DFT results

amorphous In-Ga-Zn oxide (In:Ga:Zn = 3:2:1), O atom (bonded to 1 In and 2 Ga; 2.12 Å from the defect) at an O vacancy (charge 0; the missing O was bonded to 1 In, 1 Ga and 2 Zn; nearest metals Ga at 1.7 Å, Zn at 2.0 Å, In at 2.4 Å, Zn at 2.5 Å and Ga at 3.2 Å) by r²SCAN (remark: not checked against measurements; a learned potential made the glass; with the core hole its sign may differ) => ΔEB(O 1s, initial state) with respect to the pristine-film O average -0.02 eV, initial-state contribution to the O 1s binding energy shift, referenced to the same atom with no defect present -0.12 eV
amorphous phase of In-Ga-Zn-O with 10:1:1 cation stoichiometry, O atom (bonded to 2 In and 1 Zn; to 3 In and 1 Zn without the defect; 2.72 Å from the defect) at interstitial H (charge -1; as H on metal; nearest metals In at 1.9 Å, In at 2.0 Å, Zn at 2.5 Å, In at 3.0 Å and In at 3.6 Å) by r²SCAN (remark: not checked against measurements; a learned potential made the glass; usually not the lowest form at this charge; without the cell's charged background, about 0.2 eV higher per unit of positive charge; with the core hole its sign may differ) => ΔEB(O 1s, initial state) with respect to the pristine-film O average -0.49 eV, initial-state contribution to the O 1s binding energy shift, referenced to the same atom with no defect present -0.62 eV
amorphous In-Ga oxide (In:Ga = 1:5), O atom (neighbours Ga at 1.84 Å (which has 5 O), Ga at 1.96 Å (5 O), Ga at 1.98 Å (5 O), Ga at 2.21 Å (5 O)), defect-free, quenched sample 8 by r²SCAN (remark: not checked against measurements; a learned potential made the glass) => ΔEB(O 1s, initial state) with respect to the pristine-film O average -0.04 eV
amorphous indium-zinc oxide (1:1 In:Zn), O atom (bonded to 1 In and 3 Zn; 2.59 Å from the defect) at an O vacancy with one H 2.2 Å away (charge -1; as H on metal; the missing O was bonded to 2 In and 1 Zn; the metals nearest to the vacant site are Zn at 1.7 Å, In at 1.7 Å, In at 1.9 Å, Zn at 3.1 Å and Zn at 3.5 Å) by r²SCAN (remark: not checked against measurements; a learned potential made the glass; it may ionize in a larger cell; metals trap two of the electrons, and in HSE06 such forms are almost never as stable as charge +1; without the cell's charged background, about 0.2 eV higher per unit of positive charge; with the core hole its sign may differ) => ΔEB(O 1s, initial state) with respect to the pristine-film O average -0.05 eV, initial-state contribution to the O 1s binding energy shift, referenced to the same atom with no defect present -0.12 eV
amorphous gallium-zinc oxide (5:1 Ga:Zn), O atom (bonded to 2 Ga and 2 Zn; 3.17 Å from the defect) at an O vacancy holding one H (charge -1; as H on metal; the missing O was bonded to 3 Ga; nearest metals Ga at 1.6 Å, Ga at 1.7 Å, Ga at 2.2 Å, Ga at 3.2 Å and Ga at 3.3 Å) by r²SCAN (remark: not checked against measurements; a learned potential made the glass; metals trap two of the electrons; without the cell's charged background, about 0.2 eV higher per unit of positive charge; with the core hole its sign may differ) => ΔEB(O 1s, initial state) with respect to the pristine-film O average 0.43 eV, initial-state contribution to the O 1s binding energy shift, referenced to the same atom with no defect present 0.03 eV
amorphous In-Ga oxide (In:Ga = 3:1), O atom (bonded to 1 In and 2 Ga; 3.88 Å from the defect) at an O vacancy holding one H (charge +1; as H on metal; the missing O was bonded to 3 In and 1 Ga; nearest metals Ga at 1.8 Å, In at 2.2 Å, In at 2.3 Å, In at 2.8 Å and Ga at 3.4 Å) by r²SCAN (remark: not checked against measurements; a learned potential made the glass; without the cell's charged background, about 0.2 eV higher per unit of positive charge; with the core hole its sign may differ) => ΔEB(O 1s, initial state) with respect to the pristine-film O average 0.55 eV, initial-state contribution to the O 1s binding energy shift, referenced to the same atom with no defect present 0.12 eV
amorphous indium-gallium oxide (1:2 In:Ga), O atom (bonded to 1 In and 2 Ga; 3.61 Å from the defect) at interstitial H (charge +1; as a hydroxyl; nearest metals Ga at 2.3 Å, Ga at 2.4 Å, In at 2.8 Å, Ga at 3.0 Å and Ga at 3.0 Å) by r²SCAN (remark: not checked against measurements; a learned potential made the glass; without the cell's charged background, about 0.2 eV higher per unit of positive charge; with the core hole its sign may differ) => ΔEB(O 1s, initial state) with respect to the pristine-film O average -0.06 eV, initial-state contribution to the O 1s binding energy shift, referenced to the same atom with no defect present 0.06 eV
amorphous phase of In-Ga-Zn-O with 1:4:1 cation stoichiometry, O atom (bonded to 1 In, 1 Ga and 2 Zn; 3.13 Å from the defect) at an O vacancy (charge +2; the missing O was bonded to 1 In, 1 Ga and 1 Zn; nearest metals Ga at 2.0 Å, Zn at 2.3 Å, In at 2.8 Å, Ga at 3.1 Å and Zn at 3.1 Å) by r²SCAN (remark: not checked against measurements; a learned potential made the glass; includes a lasting rearrangement of the glass; without the cell's charged background, about 0.2 eV higher per unit of positive charge; with the core hole its sign may differ) => ΔEB(O 1s, initial state) with respect to the pristine-film O average -0.23 eV, initial-state contribution to the O 1s binding energy shift, referenced to the same atom with no defect present -0.21 eV
amorphous indium-gallium oxide (2:1 In:Ga), O atom (bonded to 1 In and 2 Ga; 2.93 Å from the defect) at an O vacancy with one H 4.4 Å away (charge +1; as H on metal; the missing O was bonded to 1 In and 2 Ga; the metals nearest to the vacant site are Ga at 2.1 Å, Ga at 2.5 Å, In at 2.7 Å, In at 3.1 Å and Ga at 3.2 Å) by r²SCAN (remark: not checked against measurements; a learned potential made the glass; without the cell's charged background, about 0.2 eV higher per unit of positive charge; with the core hole its sign may differ) => ΔEB(O 1s, initial state) with respect to the pristine-film O average 0.55 eV, initial-state contribution to the O 1s binding energy shift, referenced to the same atom with no defect present 0.11 eV
amorphous indium-zinc oxide (2:1 In:Zn), O atom (bonded to 4 In; 3.32 Å from the defect) at interstitial H (charge +1; as a hydroxyl; nearest metals Zn at 2.4 Å, In at 2.6 Å, Zn at 2.8 Å, In at 2.9 Å and In at 2.9 Å) by r²SCAN (remark: not checked against measurements; a learned potential made the glass; without the cell's charged background, about 0.2 eV higher per unit of positive charge; with the core hole its sign may differ) => ΔEB(O 1s, initial state) with respect to the pristine-film O average 0.24 eV, initial-state contribution to the O 1s binding energy shift, referenced to the same atom with no defect present 0.13 eV
amorphous indium-zinc oxide (1:2 In:Zn), O atom (bonded to 2 In and 2 Zn; 2.84 Å from the defect) at interstitial H (charge -1; as H on metal; nearest metals Zn at 1.6 Å, Zn at 1.7 Å, Zn at 3.2 Å, Zn at 3.2 Å and Zn at 3.2 Å) by r²SCAN (remark: not checked against measurements; a learned potential made the glass; usually not the lowest form at this charge; without the cell's charged background, about 0.2 eV higher per unit of positive charge; with the core hole its sign may differ) => ΔEB(O 1s, initial state) with respect to the pristine-film O average -0.44 eV, initial-state contribution to the O 1s binding energy shift, referenced to the same atom with no defect present -0.51 eV
amorphous indium-zinc oxide (1:5 In:Zn), O atom (of a hydroxyl; neighbours Zn at 2.03 Å (which has 4 O), Zn at 2.04 Å (4 O), In at 2.42 Å (6 O); H at 1.001 Å; 1.0 Å from the defect) at interstitial H (charge -1; as a hydroxyl; nearest metals Zn at 2.4 Å, Zn at 2.4 Å, In at 2.6 Å, Zn at 2.7 Å and In at 2.9 Å) by r²SCAN (remark: not checked against measurements; a learned potential made the glass; it may ionize in a larger cell; metals trap two of the electrons, and in HSE06 such forms are almost never as stable as charge +1; without the cell's charged background, about 0.2 eV higher per unit of positive charge; with the core hole its sign may differ) => ΔEB(O 1s, initial state) with respect to the pristine-film O average 0.41 eV, initial-state contribution to the O 1s binding energy shift, referenced to the same atom with no defect present 1.06 eV
low-density non-crystalline InGaZnO4 (mass density 5.53 g/cm³), O atom (bonded to 2 In, 1 Ga and 1 Zn; 3.95 Å from the defect) at an O vacancy with one H 2.5 Å away (charge -1; as H on metal; the missing O was bonded to 4 In; the metals nearest to the vacant site are In at 1.9 Å, In at 2.0 Å, In at 2.5 Å, In at 2.7 Å and Ga at 3.6 Å) by r²SCAN (remark: not checked against measurements; a learned potential made the glass; metals trap two of the electrons, and in HSE06 such forms are almost never as stable as charge +1; includes a lasting rearrangement of the glass; without the cell's charged background, about 0.2 eV higher per unit of positive charge; with the core hole its sign may differ) => ΔEB(O 1s, initial state) with respect to the pristine-film O average 0.01 eV, initial-state contribution to the O 1s binding energy shift, referenced to the same atom with no defect present -0.03 eV
amorphous gallium-zinc oxide (1:1 Ga:Zn), O atom (bonded to 1 Ga and 3 Zn; to 1 Ga and 2 Zn without the defect; 2.04 Å from the defect) at interstitial H (charge -1; as a hydroxyl; nearest metals Ga at 2.5 Å, Zn at 2.6 Å, Zn at 2.8 Å, Zn at 2.8 Å and Ga at 3.1 Å) by r²SCAN (remark: not checked against measurements; a learned potential made the glass; metals trap two of the electrons; includes a lasting rearrangement of the glass; without the cell's charged background, about 0.2 eV higher per unit of positive charge; with the core hole its sign may differ) => ΔEB(O 1s, initial state) with respect to the pristine-film O average -0.31 eV, initial-state contribution to the O 1s binding energy shift, referenced to the same atom with no defect present 0.26 eV
amorphous gallium-zinc oxide (2:1 Ga:Zn), O atom (bonded to 2 Ga and 2 Zn; 2.44 Å from the defect) at interstitial H (charge -1; as H on metal; nearest metals Ga at 1.7 Å, Zn at 1.8 Å, Ga at 2.2 Å, Zn at 3.0 Å and Ga at 3.1 Å) by r²SCAN (remark: not checked against measurements; a learned potential made the glass; usually not the lowest form at this charge; without the cell's charged background, about 0.2 eV higher per unit of positive charge; with the core hole its sign may differ) => ΔEB(O 1s, initial state) with respect to the pristine-film O average -0.39 eV, initial-state contribution to the O 1s binding energy shift, referenced to the same atom with no defect present -0.33 eV
amorphous In-Ga-Zn oxide (In:Ga:Zn = 2:1:2), O atom (bonded to 1 In, 1 Ga and 1 Zn; 3.49 Å from the defect) at an O vacancy (charge +2; the missing O was bonded to 3 In and 1 Zn; nearest metals Zn at 2.0 Å, In at 2.2 Å, In at 2.6 Å, Zn at 2.8 Å and In at 3.2 Å) by r²SCAN (remark: not checked against measurements; a learned potential made the glass; without the cell's charged background, about 0.2 eV higher per unit of positive charge; with the core hole its sign may differ) => ΔEB(O 1s, initial state) with respect to the pristine-film O average -0.28 eV, initial-state contribution to the O 1s binding energy shift, referenced to the same atom with no defect present -0.08 eV
amorphous gallium-zinc oxide (1:5 Ga:Zn), O atom (bonded to 4 Zn; 3.83 Å from the defect) at interstitial H (charge -1; as H on metal; nearest metals Zn at 1.6 Å, Zn at 1.7 Å, Zn at 3.1 Å, Zn at 3.5 Å and Ga at 3.5 Å) by r²SCAN (remark: not checked against measurements; a learned potential made the glass; usually not the lowest form at this charge; includes a lasting rearrangement of the glass; without the cell's charged background, about 0.2 eV higher per unit of positive charge; with the core hole its sign may differ) => ΔEB(O 1s, initial state) with respect to the pristine-film O average 0.00 eV, initial-state contribution to the O 1s binding energy shift, referenced to the same atom with no defect present 0.05 eV
amorphous phase of In-Ga-Zn-O with 2:3:1 cation stoichiometry, O atom (bonded to 2 In and 1 Ga; 3.25 Å from the defect) at an O vacancy (charge 0; the missing O was bonded to 2 In and 2 Ga; nearest metals Ga at 1.6 Å, In at 2.0 Å, In at 2.2 Å, Ga at 2.2 Å and Zn at 3.5 Å) by r²SCAN (remark: not checked against measurements; a learned potential made the glass; with the core hole its sign may differ) => ΔEB(O 1s, initial state) with respect to the pristine-film O average 0.36 eV, initial-state contribution to the O 1s binding energy shift, referenced to the same atom with no defect present 0.06 eV
amorphous phase of In-Ga-Zn-O with 3:1:1 cation stoichiometry, O atom (bonded to 1 In, 2 Ga and 1 Zn; to 1 In, 1 Ga and 1 Zn without the defect; 3.15 Å from the defect) at interstitial H (charge -1; as H on metal; nearest metals Zn at 1.6 Å, Ga at 1.8 Å, In at 3.1 Å, In at 3.3 Å and In at 3.3 Å) by r²SCAN (remark: not checked against measurements; a learned potential made the glass; usually not the lowest form at this charge; without the cell's charged background, about 0.2 eV higher per unit of positive charge; with the core hole its sign may differ) => ΔEB(O 1s, initial state) with respect to the pristine-film O average -0.10 eV, initial-state contribution to the O 1s binding energy shift, referenced to the same atom with no defect present 0.42 eV
amorphous In-Zn oxide (In:Zn = 5:1), O atom (bonded to 3 In and 1 Zn; to 2 In and 1 Zn without the defect; 3.00 Å from the defect) at an O vacancy (charge +2; the missing O was bonded to 4 In; nearest metals In at 2.4 Å, In at 2.4 Å, In at 2.5 Å, In at 2.6 Å and Zn at 3.7 Å) by r²SCAN (remark: not checked against measurements; a learned potential made the glass; without the cell's charged background, about 0.2 eV higher per unit of positive charge; with the core hole its sign may differ) => ΔEB(O 1s, initial state) with respect to the pristine-film O average 0.39 eV, initial-state contribution to the O 1s binding energy shift, referenced to the same atom with no defect present 0.42 eV
amorphous phase of In-Ga-Zn-O with 1:2:1 cation stoichiometry, O atom (bonded to 1 In, 2 Ga and 1 Zn; 3.51 Å from the defect) at an O vacancy (charge 0; the missing O was bonded to 1 In and 2 Zn; nearest metals Zn at 1.6 Å, In at 1.6 Å, Zn at 1.9 Å, Ga at 3.4 Å and Ga at 3.6 Å) by r²SCAN (remark: not checked against measurements; a learned potential made the glass; with the core hole its sign may differ) => ΔEB(O 1s, initial state) with respect to the pristine-film O average 0.04 eV, initial-state contribution to the O 1s binding energy shift, referenced to the same atom with no defect present -0.17 eV
amorphous phase of In-Ga-Zn-O with 1:3:6 cation stoichiometry, O atom (bonded to 1 In and 3 Zn; 2.98 Å from the defect) at two interstitial H from a split H2 (charge 0; as one H on metal and a hydroxyl; the metals nearest to either H are Zn at 1.7 Å, Zn at 1.8 Å, Ga at 2.3 Å, Zn at 2.5 Å and In at 2.7 Å) by r²SCAN (remark: not checked against measurements; a learned potential made the glass; with the core hole its sign may differ) => ΔEB(O 1s, initial state) with respect to the pristine-film O average -0.06 eV, initial-state contribution to the O 1s binding energy shift, referenced to the same atom with no defect present 0.53 eV